Calculated properties

| Compound | Symmetry | System | Method | Remark | Calculated smallest valence-to-conduction band gap at the same k-point [eV] |
|---|---|---|---|---|---|
| SiSn | P-3m1 | (10-10) surface, 3.7 Å film, hydrogen-capped | DFT (r2SCAN) | - | 1.858 |
| CdBaOS | - | (11-20)-oriented film, thickness ≈ 8 Å, indices referred to the ordered cell, Pb substituted for the outermost Ba | HISS+SOC | - | 3.792 |
| orthorhombic CdMg2S3 | Fdd2, orthorhombic | (010) slab, 12.1-Å-thick slab | hybrid DFT (HSE06) | - | 3.716 |
| AuYbSb | - | (10-10)-oriented film, thickness ~8 Å, Cu replacing the outermost Au atoms | hybrid DFT (HSE06) | doubtful | 0.606 |